First-principles data

When a neutral native Mg interstitial in Mg4CuGa in C2/c (supercell size: 24 atoms, reference: pure elements) is calculated with r2SCAN, the E_f is 1.0 eV.